Within DFT (r2SCAN), a neutral carbon-site vacancy (V_C) in C2 Ta1 U1 (Pnma) (C-rich regime) is found to have an E_f of 1.70 eV.